Simulation summary

SnGe [P3m1], In substituting for Sn (site 2 of 3), 1 in 12 by optB88-vdW → average DOS within approximately ±0.4 eV of the Fermi level 0.180 states/eV per atom
TaNbN [P31m], Sb substituting for Ta, 11.1% Sb by GGA-PBEsol → average DOS within approximately ±0.4 eV of the Fermi level 0.400 states/eV per atom
RhCuAl$_{2}$ [Pmm2] by GGA-PBEsol → average DOS within approximately ±0.4 eV of the Fermi level 0.305 states/eV per atom
BeGeCTe [I212121], under +3% of biaxial strain in the (010) plane (on the ordered crystal's own axes) by GGA-PBEsol (remark: doubtful: the average over energy may be far from the value at the Fermi level itself, and can even change the other way) → average DOS within approximately ±0.4 eV of the Fermi level 0.190 states/eV per atom
Hf$_{4}$NbC$_{5}$ [I4/mmm] by GGA-PBEsol → average DOS within approximately ±0.4 eV of the Fermi level 0.210 states/eV per atom
Ni$_{2}$GeSi [Pmm2] by GGA-PBE → average DOS within approximately ±0.4 eV of the Fermi level 0.468 states/eV per atom
Hf2TiSe6 [C2/m], neutral Se vacancy (next to 1 Hf and 2 Ti), 27-atom cell by r2SCAN+D3(BJ) → average DOS within approximately ±0.4 eV of the Fermi level 0.365 states/eV per atom
TiTaAlC [P$\bar{3}$m1] by GGA-PBE → average DOS within approximately ±0.4 eV of the Fermi level 0.314 states/eV per atom
C15b Laves phase MgCu$_{4}$Sn, tin-site bismuth, substituted fraction x = 1/4 by DFT-LDA → average DOS within approximately ±0.4 eV of the Fermi level 0.204 states/eV per atom
SnGe7 [P-43m] by r²SCAN → average DOS within approximately ±0.4 eV of the Fermi level 0.039 states/eV per atom
Hf$_{2}$Ti$_{3}$NbN$_{6}$ [C2/m], nitrogen-site carbon (next to 3 Hf and 3 Ti), 8.33% C doping by LAK (remark: doubtful: the cells may differ in a second way, such as a distortion that only some of them made, so their differences needn't come from the stated change) → average DOS within approximately ±0.4 eV of the Fermi level 0.369 states/eV per atom
TiBr3, sheet by r²SCAN (remark: doubtful) → average DOS within approximately ±0.4 eV of the Fermi level 0.382 states/eV per atom, spin polarisation near the Fermi level 99.80 %
MgRuSn$_{4}$ [I4/mcm], neutral magnesium self-interstitial, 24-atom simulation cell by GGA-PBEsol (remark: doubtful) → average DOS within approximately ±0.4 eV of the Fermi level 0.375 states/eV per atom
Ba2Ag2CS [P-6m2], As substituting for C, 1 in 4 by r²SCAN (remark: doubtful) → average DOS within approximately ±0.4 eV of the Fermi level 0.248 states/eV per atom
Si6GeCSn4 [Pm], Al substituting for Si (site 2 of 6), 16.7% Al by rSCAN → average DOS within approximately ±0.4 eV of the Fermi level 0.193 states/eV per atom
Li3Mg3Hg2 [P-6m2] by GGA-PBE (remark: doubtful) → average DOS within approximately ±0.4 eV of the Fermi level 0.341 states/eV per atom
Hf$_{4}$C$_{3}$N [R$\bar{3}$m], carbon-site boron (site 2 of 2), substituted fraction x = 1/12 by GGA-PBEsol → average DOS within approximately ±0.4 eV of the Fermi level 0.159 states/eV per atom
MoSi2-type Hf2Cu [I4/mmm], Zr substituting for Hf, 1 in 18 by r²SCAN → average DOS within approximately ±0.4 eV of the Fermi level 0.550 states/eV per atom
Ge3C [P3m1], neutral Ge vacancy (site 4 of 6), 32-atom cell by GFN1-xTB (tight binding) → average DOS within approximately ±0.4 eV of the Fermi level 0.180 states/eV per atom
CuInSnO4 [Imma], neutral In-on-Cu antisite, 28-atom cell by GGA-PBEsol → average DOS within approximately ±0.4 eV of the Fermi level 0.189 states/eV per atom, spin polarisation near the Fermi level -18.02 %, net spin magnetisation per cell 0.754 μ_B, largest local spin magnetic moment μ$_{spin}$ 0.336 μ_B
NbSi$_{3}$C$_{4}$ [P3m1], carbon-site nitrogen (site 4 of 4), 25% N doping by DFT-LDA → average DOS within approximately ±0.4 eV of the Fermi level 0.223 states/eV per atom
HfC [I4/mmm], at a (001) biaxial strain of +0.5% by vdW-DF-cx (remark: doubtful) → average DOS within approximately ±0.4 eV of the Fermi level 0.141 states/eV per atom
WMoAl$_{10}$ [P312], neutral vacancy on the aluminum sublattice (site 5 of 5), 36-atom simulation cell by GGA-PBEsol → average DOS within approximately ±0.4 eV of the Fermi level 0.283 states/eV per atom
TaW$_{3}$Si$_{8}$ [P4/mmm], tungsten-site molybdenum (site 2 of 2), substituted fraction x = 1/6 by GGA-PBEsol → average DOS within approximately ±0.4 eV of the Fermi level 0.227 states/eV per atom
YSi$_{2}$ [P6/mmm], neutral interstitial carbon atom, 24-atom simulation cell by GGA-PBEsol → average DOS within approximately ±0.4 eV of the Fermi level 0.463 states/eV per atom
WMo2ReS8, Nb_{Mo} (site 2 of 2) in a sheet, dopant: Nb, 25% by GFN1-xTB (tight binding) → average DOS within approximately ±0.4 eV of the Fermi level 0.146 states/eV per atom
TiC [P6$_{3}$/mmc] by GGA-PBE → average DOS within approximately ±0.4 eV of the Fermi level 0.138 states/eV per atom
InGaSb2 [Cm] by GGA-PBE → average DOS within approximately ±0.4 eV of the Fermi level 0.382 states/eV per atom
Al$_{3}$In [I4/mmm] by r²SCAN (remark: doubtful) → average DOS within approximately ±0.4 eV of the Fermi level 0.422 states/eV per atom
face-centered cubic Ru by GGA-PBE → average DOS within approximately ±0.4 eV of the Fermi level 1.080 states/eV per atom
PtCu$_{2}$ [Immm], platinum-site nickel, 20% Ni doping by r²SCAN → average DOS within approximately ±0.4 eV of the Fermi level 0.493 states/eV per atom
LiAg [P3m1], neutral vacancy on the silver sublattice (site 2 of 2), 36-atom simulation cell by PBE+D3(BJ) → average DOS within approximately ±0.4 eV of the Fermi level 0.345 states/eV per atom